[TASK] Ba2UMnS6 in Fm-3m, +1% uniaxial strain along [110]: total magnetic moment per atom = 0.50 Bohr magnetons per atom
[HSE06] Hg3Zn2S5 in R3m, -1% biaxial strain in the (11-20) plane: cell volume per atom = 23.3 Å³/atom
[r2SCANh] Zn2Si2PSb2As in C2, no. 5, +4.5% biaxial strain in the (001) plane: calculated min. direct gap = 0.763 eV
[PET-MAD-S 1.6 (machine-learned potential)] La4SbAs2Te in P2/m, no. 10: lowest optical phonon frequency at Γ (imaginary shown as negative) = 62.01 cm⁻¹